tetragonal ClOY (No. 129), (100) face, 5.8 Å thin film / HSE06@PBE / CBM depth below vacuum 1.76 eV
K2AgSb (Cmcm) / HSE06 hybrid DFT / computed bandgap 1.69 eV
Ag2BPd6 (No. 225), neutral v_{B}, 36-site supercell, all Δμ = 0 relative to the elemental phases / GGA-PBEsol (remark: doubtful) / formation enthalpy 1.53 eV
HfNiRhSn (No. 216), (110) face, 4.5 Å thin film / HSE06 hybrid DFT / computed bandgap 0.00 eV
Hf7Ta (Im-3m) / SevenNet-0 (machine-learned potential) / cell volume per atom 21.5 A^3/atom
fergusonite LuNbO4, Sc_{Lu}, on 1 of 4 sublattice sites / vdW-DF (remark: doubtful: it includes the strain energy of another functional's geometry) / substitutional energy 0.56 eV
ordered GaP0.75Sb0.25 (No. 160), neutral v_{P} (site 2 of 3), 32-site supercell, all Δμ = 0 relative to the elemental phases / r2SCAN meta-GGA (remark: doubtful) / formation enthalpy 3.36 eV
Na3InCl6 (R-3), Se substituting for Cl, 1 in 18 / DD-r2SCANH (remark: doubtful) / computed widest gap in the density of states around EF 3.829 eV
BaMg2Sb2 (No. 139), neutral v_{Ba}, 45-site supercell, all Δμ = 0 relative to the elemental phases / DFT-LDA (remark: doubtful: it includes the strain energy of another functional's geometry) / formation enthalpy 3.68 eV
Co2SnZr2 (No. 65), (110) face, 14.9 Å thin film / HSE06 hybrid DFT (remark: doubtful: it includes the strain energy of another functional's geometry) / surface energy per unit area 1.90 J/m^2
RhAl3 (P63/mmc), (0001) surface, 11.6 Å film / BLYP / work function Φ 3.65 eV
AuGa2 (No. 225), (111) face, 7.0 Å thin film / r2SCAN+rVV10 / work function Φ 4.31 eV